Simulation summary

Crystal & System & Theory & Remark & Isotropic ²⁹Si hyperfine coupling a [MHz] & Axial ²⁹Si hyperfine coupling b (A∥ = a + 2b) [MHz] \\
\hline
c-Si & Se$_{\mathrm{Si}}$–Ge$_{\mathrm{Si}}$ pair, charge +1, spin 1/2, about C3v symmetry, nucleus: Si with 4 Si at 2.36 Å, 8.13 Å from the atom with the most spin, mean of 6 alike & PBEsol on HSE06 geometries & probably depends on the cell's size; the isotropic part lacks core polarization & -13.9 & -0.33 \\